Crystal & System & Functional & Remark & Result \\
\hline
β-Si$_3$N$_4$(0001) with NH$_2$ and NH coverages of 6.0 and 6.0 nm⁻² & band of the rock of NH2 bonded to Si (the lower in wavenumber of 2 such; 2 modes per cell) at the reacting site after the step Ru(dmbd)(CO)3 → Ru(dmbd)(CO)2* + CO (dmbd = 2,3-dimethylbutadiene), supercell cross-section 1.5 nm² & rev-vdW-DF2 & not checked against measurements; the product may have lower forms & I$_{IR}$ per cell (E ⊥ surface) 8.8 km/mol \\
amorphous InGaZnO4 with 6.9 OH per nm² & band of the O-H stretch of hydrogen-bonded OH bonded to two Zn (one mode per cell) at the reacting site before the step O-H* + O-WF5* → (O)2WF4* + HF (earlier: WF6 binds at O-H and loses F as HF), 1.2 nm² cell & PBEsol & not checked against measurements; one small patch, and a learned potential made the glass & I$_{IR}$ per cell (E ⊥ surface) 110 km/mol \\
bare (-111) surface of monoclinic HfO$_2$ & band of the rock of CH3 bonded to Si (mixed with the antisymmetric Si-C stretch of CH3 bonded to Si; the 3rd highest in wavenumber of 3 such; one mode per cell) at the reacting site after the step SiMe2(NMe2)2 → SiMe2(NMe2)* + NMe2*, supercell cross-section 1.3 nm² & PBEsol & not checked against measurements; the product may have lower forms; rough, from few k-points & IR intensity per cell summed over both in-plane directions 6.7 km/mol \\
clean (111) surface of iridium & band of the bend of CH bonded to two C and Pt (mixed with the bend of CH bonded to two C and Ir; the 4th highest in wavenumber of 4 such; one mode per cell) at the reacting site after the step Pt(MeCp)Me3 → Pt(MeCp)Me2* + Me*, supercell cross-section 1.0 nm² & r2SCAN+rVV10 & not checked against measurements; other bonds also changed, which the equation doesn't show; the product may have lower forms & I$_{IR}$ per cell (E ⊥ surface) 2.0 km/mol \\
clean Si(001)-2×1 & band of the antisymmetric B-H stretch of BH2 bonded to Si and Sn (one mode per cell) at the reacting site after the step BH3(g) → BH2* + H* (at the two atoms of one dimer (bare Si and bare Sn)), 2.4 nm² cell & PBEsol & not checked against measurements; the product may have lower forms; rough, from few k-points & IR intensity per cell summed over both in-plane directions 24 km/mol \\
α-cristobalite SiO2(101) with 4.9 single silanols per nm² & band of the symmetric C-H stretch of CH2 bonded to two C (mixed with the C-H stretch of CH2 bonded to two C; the lower in wavenumber of 2 such; one mode per cell) at the reacting site after the step O-H* + Ir(EtCp)(cod) → O-Ir(cod)* + EtCpH (cod = 1,5-cyclooctadiene), 1.6 nm² cell & PBEsol & not checked against measurements; another conformer than in r2SCAN+rVV10; the product may have lower forms & I$_{IR}$ per cell (E ⊥ surface) 15 km/mol \\
diamond(111) with 1 ML of H (one on each surface C atom) & band of the rock of CH3 bonded to N (the highest in wavenumber of 4 such; 3 modes per cell) at the reacting site after the step C-H* + Hf(NMe2)4 → C-Hf(NMe2)3* + HNMe2, supercell cross-section 0.9 nm² & PBEsol & not checked against measurements; the product may have lower forms & I$_{IR}$ per cell (E ⊥ surface) 13 km/mol \\
bare Rh(111) & band of the antisymmetric C-H stretch of CH3 bonded to Al and Rh (2 modes per cell) at the reacting site after the step AlMe3 → AlMe2* + Me*, 1.0 nm² cell & rev-vdW-DF2 & not checked against measurements; the product may have lower forms & I$_{IR}$ per cell (E ⊥ surface) 2.6 km/mol \\
Ru(0001), with a quarter layer of O in hcp hollows (2×2) & band of the rock of CH3 bonded to Al and Ru (the lower in wavenumber of 2 such; one mode per cell) at the reacting site after the step AlMe3 → AlMe2* + Me*, 1.0 nm² cell & r2SCAN+rVV10 & not checked against measurements; the product may have lower forms & I$_{IR}$ per cell (E ⊥ surface) 13 km/mol \\
ZnS(110) (B3 structure) with a partially dissociated H$_2$S layer (1:1 with surface Zn, one-third present as SH + H) & band of the S-H stretch of weakly hydrogen-bonded SH2 bonded to Zn (the higher in wavenumber of 2 such; one mode per cell) at the reacting site after the step S-H* + MoO2Cl2 → S-MoO2Cl* + HCl, supercell cross-section 1.2 nm² & rev-vdW-DF2 & not checked against measurements; the product may have lower forms & I$_{IR}$ per cell (E ⊥ surface) 3.4 km/mol \\
bare (100) facet of TiN & band of the rock of CH3 bonded to Si (mixed with the antisymmetric Si-C stretch of CH3 bonded to Si; the 2nd highest in wavenumber of 3 such; one mode per cell) at the reacting site after the step SiMe3Cl → SiMe3* + Cl*, supercell cross-section 1.2 nm² & r2SCAN+rVV10 & not checked against measurements; the product may have lower forms & I$_{IR}$ per cell (E ⊥ surface) 2.7 km/mol \\
(10-10) face of AlN whose topmost Al atoms each carry one NH$_2$ and whose topmost N atoms each carry one H & band of the bend of NH bonded to three Al (the 2nd highest in wavenumber of 3 such; one mode per cell) at the reacting site after the step N-H* + N-Hf(NH2)3* → (N)2Hf(NH2)2* + NH3 (earlier: HfCl4 binds at N-H and loses Cl as HCl, then NH3 replaces the grafted group's Cl with NH2, releasing HCl (three times)), supercell cross-section 0.9 nm² & PBEsol & not checked against measurements; the product may have lower forms & I$_{IR}$ per cell (E ⊥ surface) 0.0 km/mol \\
clean (111) surface of platinum & band of the antisymmetric Ru-O stretch of O bonded to Pt and Ru (one mode per cell) at the reacting site after the step RuO4 → RuO3* + O*, supercell cross-section 1.1 nm² & PBEsol & not checked against measurements; the product may have lower forms & I$_{IR}$ per cell (E ⊥ surface) 0.0 km/mol \\
clean (111) surface of aluminum & band of the symmetric C-H stretch of CH3 bonded to Si (3 modes per cell) at the reacting site before the step SiMe3* → SiMe2* + Me* (earlier: SiMe3(NMe2) dissociates at its bond to NMe2), supercell cross-section 1.1 nm² & PBEsol & not checked against measurements & I$_{IR}$ per cell (E ⊥ surface) 12 km/mol \\
hydroxylated α-Al$_2$O$_3$(0001) (15.3 bridging OH/nm²) & band of the Mo-O stretch of O bonded to Al and Mo (one mode per cell) at the reacting site after the step O-MoF5* + H2O → O-MoF4(OH)* + HF (earlier: MoF6 binds at O-H and loses F as HF), supercell cross-section 1.4 nm² & PBEsol & not checked against measurements; the product may have lower forms & I$_{IR}$ per cell (E ⊥ surface) 130 km/mol \\
clean (110) surface of molybdenum & band of the wag of CH2 bonded to C and three Mo (one mode per cell) at the reacting site after the step ZnEt2 → ZnEt* + Et*, supercell cross-section 1.1 nm² & rev-vdW-DF2 & not checked against measurements; the product may have lower forms & I$_{IR}$ per cell (E ⊥ surface) 1.4 km/mol \\
bare monoclinic WO3(001) & band of the Mo-O stretch of O bonded to Mo (one mode per cell) at the reacting site after the step MoO2Cl2 → MoO2Cl* + Cl*, 1.1 nm² cell & rev-vdW-DF2 & not checked against measurements; the product may have lower forms & I$_{IR}$ per cell (E ⊥ surface) 2.4 km/mol \\
hydroxylated MgO(111) surface (13.1 bridging OH/nm²) & band of the O-H stretch of hydrogen-bonded OH bonded to three Mg (the lower in wavenumber of 2 such; one mode per cell) at the reacting site after the step O-H* + Hf(NMe2)4 → O-Hf(NMe2)3* + HNMe2, supercell cross-section 0.9 nm² & rev-vdW-DF2 & not checked against measurements; the product may have lower forms & I$_{IR}$ per cell (E ⊥ surface) 160 km/mol \\
4H-SiC(0001) with 1 ML of OH atop the surface Si atoms & band of the Si-O stretch of OH bonded to Si (the lower in wavenumber of 2 such; 10 modes per cell) at the reacting site before the step O-H* + HfCl4 → O-HfCl3* + HCl, supercell cross-section 1.0 nm² & r2SCAN+rVV10 & not checked against measurements; an idealized termination & I$_{IR}$ per cell (E ⊥ surface) 0.7 km/mol \\